DFT results

Q: What does r²SCAN+D3(BJ) give for monoclinic ordered Hf<sub>0.25</sub>Zr<sub>0.75</sub>S<sub>0.75</sub>Se<sub>1.25</sub> [Cm]?
A: The hole mass (harmonic mean over directions) is 0.308 m_e.